DFT results

HSE06@PBE gives ordered NaCl0.75Br0.25 in I4/mmm, no. 139 (+1.5% biaxial strain in (100), no Poisson relaxation) a calculated E_gap of 5.80 eV. DFT (PBE) gives H2ZrMoO6 in R-3 a calculated E_gap of 1.47 eV. vdW-DF-C09 predicts that PbBeS2 in P-6m2, no. 187 has a calculated E_gap of 1.10 eV. optB88-vdW predicts that ScAlO3 in R32 (-2.4% uniaxial strain along [0001]) has a calculated E_gap of 4.23 eV. When unstrained KTa0.5Nb0.5O3 (alloy) is measured, the band gap is 3.6 eV. HSE06@PBE gives ordered KTa0.5Nb0.5O3 in P4/mmm, no. 123 (biaxial ε∥ = -0.5%, (110) plane) a calculated E_gap of 3.50 eV. DFT (PBEsol) predicts that Sr2TiRuO6 in I4/m, no. 87 (biaxial ε∥ = -1%, (110) plane) has a calculated E_gap of 0.00 eV. DFT (PBEsol) predicts that TiZr3O8 in Pmm2 has a calculated E_gap of 2.74 eV. PBE0@PBE predicts that SnWO5 in Cm, no. 8 has a calculated E_gap of 4.78 eV.